Calculated properties

Formula & Space group & Case & Method & Remark & Result \\
\hline
monoclinic In₄Al₂N₃Sb₃ & Cm, no. 8 & - & SevenNet-l3i5 (machine-learned potential) & without LO-TO splitting & highest Γ-point phonon frequency 690 1/cm \\
cubic CuBaH₃ & Pm-3m, no. 221 & - & PBE & - & volume per atom 12.2 Å3/atom \\
CoPtAgAl & F-43m & - & PBEsol & doubtful & magnetic moment per atom 0.19 μB per atom \\
rhombohedral Rh₃Cu₃In₂ & R-3m, no. 166 & at the lattice parameters of Rh₃Cu₃Al₂ & revPBE & - & calculated VBM–CBM gap 0.00 eV \\